First-principles data

Q: What does optB88-vdW//rev-vdW-DF2 give for the reaction Mo((CH3)3CN)(N(CH3)2)* → Mo(N(CH3)2)* + (CH3)3CN* on Si-terminated tetragonal MoSi2(112) (remark: the same calculation in rev-vdW-DF2 missed its lab check; an earlier saddle may be higher; the saddle is mainly another motion than the bond's breaking)?
A: The activation barrier from the adsorbed reactant is 1.39 eV.

Task: estimate the B3LYP-D4/C-PCM with 12 explicit outer waters result for aqueous [Fe(CH3N5)(OH)2(H2O)3]⁺ (octahedral, sextet, ligand bound by 1 ring N, protonated at ring N; ligand, in any protonation state: 5-aminotetrazolate).
Answer: mean bond length from Fe to the ligand's ring N 2.134 Å, mean bond length from Fe to hydroxide 1.923 Å, mean bond length from Fe to water 2.152 Å, number of hydrogen bonds donated to the outer waters 7 and number of hydrogen bonds accepted from the outer waters 4

Q: What does harmonic transition-state theory on r2SCAN+rVV10//rev-vdW-DF2 give for WO$_2$Cl$_2$* + Al* -> WO$_2$Cl* + AlCl* on W (110) (remark: the same calculation in rev-vdW-DF2 missed its lab check on barriers; a pose with a barely broken bond is lower; the barrier may be too low, as DFT didn't follow the whole path)?
A: The log10 of the forward rate constant in s⁻¹ (200 °C, per site at unit coverages) is 9.2, the log10 of the forward rate constant in s⁻¹ (300 °C, per site at unit coverages) is 9.9 and the log10 of the forward rate constant in s⁻¹ (400 °C, per site at unit coverages) is 10.3.

Task: estimate the HSE06 on r2SCAN geometries result for tellurium-doped silicon (Fd-3m) with a substitutional dopant concentration of 3.9×10²⁰ cm⁻³ (0.781 at.%) (periodic array of neutral dopants, at the undoped r2SCAN lattice, no spin-orbit coupling) (remark: this method missed its lab check).
Answer: calculated change in the band gap (undoped host with as many electrons in jellium) -0.027 eV, optical effective mass (undoped host with as many electrons in jellium) 0.350 m_e and unscreened plasma energy (undoped host with as many electrons in jellium) 1.75 eV

Q: What does r2SCAN on HSE06 geometries give for substitutional carbon on the nitrogen site (C$_{N}$) in h-BN (at the measured lattice, charge 0, spin 1/2, about D3h symmetry, nucleus: B with 2 N at 1.44 Å and 1 C at 1.51 Å, 1.51 Å from the atom with the most spin, mean of 3 alike) (remark: in a test radical the isotropic part was over 25% off the all-electron value)?
A: The isotropic ¹¹B hyperfine coupling a is -20.9 MHz and the axial ¹¹B hyperfine coupling b (A∥ = a + 2b) is -1.99 MHz.

Q: What does ωB97M-V/SMD//B3LYP-D4 with no outer waters give for [AsO$_2$(OH)]²⁻ in aqueous solution (trigonal pyramidal, singlet)?
A: The HOMO energy is -7.696 eV, the LUMO energy (may be a diffuse state) is 1.669 eV, the continuum solvation energy is -1030.5 kJ/mol and the dipole moment (about the center of mass) is 8.07 D.

Q: What does B2GP-PLYP-D3(BJ)//ωB97X-D3(BJ) give for the gas-phase dissociation SnF(OH) → Sn(OH) + F (remark: not checked against measurements)?
A: The bond dissociation energy at 0 K is 5.30 eV.

Q: What does r2SCAN+rVV10 give for the reaction N-H* + SiCl4 → N-SiCl3* + HCl on amorphous Si$_3$N$_4$ with 4.3×10¹⁴ cm⁻² NH$_2$ and 4.3×10¹⁴ cm⁻² NH (1.16 nm² cell) (remark: not checked against measurements; its edge-sharing tetrahedra may be unusually reactive; one patch of a glass that a learned potential made; the slab has a lower form)?
A: The reaction energy (from the separated reactants to the separated products) is -0.52 eV.

Task: estimate the optB88-vdW//rev-vdW-DF2 result for CN/Ru(0001) with 3.9 CN nm⁻² preadsorbed (1.02 nm² cell) (remark: the same calculation in rev-vdW-DF2 missed its lab check on clean surfaces).
Answer: formation energy (against CH4(g), NH3(g) and H2(g)) 2.10 eV and change in adsorption energy from the clean surface (positive if weaker) 0.43 eV

Task: estimate the RPBE//rev-vdW-DF2 result for breakdown of SiF$_3$CH$_3$ already adsorbed on Ni/Si-terminated NiSi(111) into CH$_3$* and SiF$_3$* (remark: the reactant is unbound in this method, so this means little).
Answer: activation barrier from the adsorbed reactant 1.90 eV

Task: estimate the LC-ωPBE-D3(BJ)/SMD//B3LYP-D4 result for the aqueous cleavage of the Sn-O bond of Sn(CH3)(OH)2-OSn(OH)2CH3 (a cluster model of a tin-oxo resist) by HF with H3O⁺ (3 further explicit waters, etchant at 1 mol/L, its parts already together, a path on which the metal first binds the new group) (remark: this method missed its lab check; includes the metal's uptake of water; the metal may hold too few waters; forms with a further bridge, which can be much lower, were left out).
Answer: Gibbs energy of the reactant complex relative to the separated reactants (25 °C) -52.0 kJ/mol, Gibbs energy of the first transition state relative to the separated reactants (Sn-F forms, 25 °C) -16.7 kJ/mol, Gibbs energy of the intermediate relative to the separated reactants (with the bond whole and a new group other than water on the metal, 25 °C) -77.9 kJ/mol, Gibbs energy of the second transition state relative to the separated reactants (Sn-O breaks, 25 °C) -34.0 kJ/mol and Gibbs energy of the product complex relative to the separated reactants (25 °C) -49.8 kJ/mol

Task: estimate the r2SCAN result for N_O in amorphous In-Ga-Zn-O (In:Ga:Zn = 3:1:2) (at an O site originally bonded to Zn at 1.93 Å, Zn at 1.94 Å, In at 2.05 Å, Fermi level at the conduction band minimum, against ½N2 and ½O2) (remark: a learned potential made the glass; not checked against measurements, and a related check on crystals missed; one site in one model).
Answer: formation energy (charge +1) 5.27 eV and formation energy (charge -1) 4.41 eV